r2SCAN with HSE06 band edges gives a V_I center in orthorhombic Mg₈B₅N₁₀I in Imma, no. 74 an emission width at 300 K (hole capture at charge 0) of 0.52 eV.
r2SCAN with HSE06 band edges gives a Li_Be center in orthorhombic Be₂PN₃ in Cmc2₁, no. 36 (remark: further charges may be stable) an emission width at 300 K (electron capture at charge 0) of 0.71 eV.